Computed values

At the r²SCAN+rVV10 level, Sr2GaAsTe5 [Cmc21] shows an electrons per atom (filled shells, As 4p) of 2.9, a band centre from the valence band top (filled shells, As 4p) of -3.83 eV, an electrons per atom (filled shells, Te 5s) of 1.8, a band centre from the valence band top (filled shells, Te 5s) of -10.61 eV, an electrons per atom (filled shells, Te 5p) of 4.7 and a band centre from the valence band top (filled shells, Te 5p) of -2.06 eV.
According to r²SCAN, (H3O)2KAlF6 [Pa-3] has an electron density of states mass of 0.57 m_e, an effective density of conduction states at 300 K of 1.1e+19 per cm³, a distance to the next conduction band of 1.87 eV, a hole mass of 38 m_e, a hole density of states mass of 34 m_e and an effective density of valence states at 300 K of 5e+21 per cm³.
At the r²SCAN+U level, AlCrTaO6 [P42nm] shows a field gradient Vzz (Al) of 0.43 ×10²¹ V/m², a field gradient's asymmetry (Al) of 0.10, a quadrupole coupling size (Al) of 1.54 MHz, a highest NQR line (Al) of 0.460 MHz, a field gradient Vzz (Cr) of -8.69 ×10²¹ V/m² and a field gradient's asymmetry (Cr) of 0.27.
According to r²SCAN, MgGe(BO3)2 [R-3] has a hole mass (in the ab plane) of 2.1 m_e and a hole mass (along c) of 3.1 m_e.
At the r²SCAN+rVV10 level, Au3TiTe4 [P-43m] shows an interband ε2 (0.5 eV) of 15, an interband ε2 (0.75 eV) of 4.6, an interband ε2 (1 eV) of 3.0, an interband ε2 (1.25 eV) of 1.2, an interband ε2 (1.5 eV) of 3.2 and an interband ε2 (2 eV) of 16.
At the r²SCAN level, Fe2GeP [P21/c] shows a nearest neighbours (Fe–P) of 2.22 Å and a nearest neighbours (Fe–Ge) of 2.41 Å.
At the r²SCAN+U level, TlSr2PuBr8 [P2/m] shows a net moment of 0.42 μB/atom.
According to r²SCAN+rVV10, Bi3Te4 [Cmmm] has a states at the Fermi level per eV per atom of its element (Bi 6s) of 0.010, a states at the Fermi level per eV per atom of its element (Bi 6p) of 0.64, a states at the Fermi level per eV per atom of its element (Te 5s) of 0.044 and a states at the Fermi level per eV per atom of its element (Te 5p) of 0.15.
At the r²SCAN level, PuIr3B2 [P6/mmm] shows a net moment of 0.00 μB/atom.
At the r²SCAN level, Ca2Ir3PdSn4 [P-4m2] shows a states at Fermi level with spin-orbit coupling of 0.64 per eV per atom.
At the r²SCAN level, La3CoGe [P21/m] shows an energy of formation of -0.39 eV/atom.
According to HSE, ScSb3S6 [P21/m] has a theoretical band gap of 1.41 eV.
At the r²SCAN+U level, KMn(CO3)F [P-6c2] shows an electron mass (in the ab plane) of 0.60 m_e and an electron mass (along c) of 0.58 m_e.
At the r²SCAN level, Ba2CdTeO6 [R-3] shows a field gradient Vzz (Te) of 0.076 ×10²¹ V/m², a field gradient's asymmetry (Te) of 0.00, a field gradient Vzz (O) of 12.2 ×10²¹ V/m², a field gradient's asymmetry (O) of 0.00, a quadrupole coupling size (O) of 7.54 MHz and a highest NQR line (O) of 2.26 MHz.
According to r²SCAN, Cu5Si2Se7 [C2] has a mean Bader charge (Cu) of 0.45 e, a mean Bader charge (Si) of 2.01 e and a mean Bader charge (Se) of -0.89 e.
According to HSE, TaMoS4 [Cmm2] has a sizes of the largest moments within atomic spheres (Mo) of 0.39 μB.